cubic NiMo3 in Pm-3m, #221; DFT (PBEsol); volume: 14.1 Å³ per atom